Calculated properties

## CaLaRu₂Sn₂ [P4mm], +4.5% biaxial strain in the (001) plane, other dimensions held
PBEsol results
remark: without LO-TO splitting
highest zone-center phonon frequency: 183 cm⁻¹

## Cd₂ZnS₃ [Cmc2₁]
PBEsol results
remark: without LO-TO splitting
highest zone-center phonon frequency: 319 cm⁻¹